First-principles data

compound	symmetry	system	functional	remark	formation enthalpy [eV per atom]	experiment
tetragonal Ni2AgCuIn8	P422, no. 89	-	PBEsol	-	-0.09	-
tetragonal CuTl5	P4/mmm, no. 123	-	r2SCAN	-	0.14	-
cubic PdCu4Sn	F-43m, no. 216	-	r2SCAN	-	-0.06	-
tetragonal Pt5Ni3	I-4m2, no. 119	-	HSE06	doubtful: it includes the strain energy of another functional's geometry	-0.24	-
Cd2SnGeSb4	Ama2	-	PBEsol	-	0.07	-
rhombohedral Sc2Rh4ZnPb	R-3m, no. 166	-	rev-vdW-DF2	doubtful: it includes the strain energy of another functional's geometry	-0.64	-
tetragonal Fe4Al	I4/m, no. 87	-	r2SCAN	-	-0.10	-
cubic TiIrCuIn	F-43m, no. 216	-	PET-OMat-S (machine-learned potential)	-	-0.34	-
cubic BiI	F-43m, no. 216	-	PET-OMat-S (machine-learned potential)	doubtful: it includes the strain energy of another functional's geometry	0.50	BiI (C2/m): formation enthalpy = -13.33 kcal/mol (298 K)
hexagonal Hf6MnAs2	P-62m, no. 189	-	PBEsol	-	-0.64	-
tetragonal Au5NiSb	P4/mmm, no. 123	-	PBEsol	-	0.09	-
Co2NiIn3	I4/mmm	I4/mmm order with 56% unlike pairs	r2SCAN	doubtful: it includes the strain energy of another functional's geometry	0.06	-